DFT results

With HSE06 hybrid DFT, we obtain for CsYbO2 (R-3m, no. 166) (remark: 4f levels left out) a calculated Eg^dir of 4.105 eV and a harmonic mean of the directional hole effective masses of 1.053 m₀.
Calculations on TiMn2In (P4/mmm, no. 123) (on the lattice of TiMn2Al) with rSCAN (remark: doubtful) yield a density of states N(E) averaged over approximately EF ± 0.2 eV of 0.341 states/eV per atom, an avg. Fermi velocity vF of 2.854 10⁵ m/s, a spin polarization ratio near the Fermi energy of -49.29 % and a maximum spin magnetic moment on a single atom of 2.184 μB.
Calculations on Sc2PSbO8 (Cmmm, no. 65) with SevenNet-0 (machine-learned potential) (remark: without LO-TO splitting) yield a highest optical phonon frequency at Γ of 791 cm-1.
With r2SCAN meta-GGA, we obtain for Ag3CuRu2 (Amm2, no. 38) (+0.75% biaxial strain in the (001) plane) a net magnetization of 0.66 Bohr magnetons per atom.